{"compound": "W2MoSi6", "space_group": "C222", "system": "-1% biaxial strain in the (001) plane", "method": "PET-OMAD-S (machine-learned potential)", "strain energy [meV atom⁻¹]": 3.349, "average in-plane stress (σxx + σyy)/2 (tensile > 0) [GPa]": -4.126}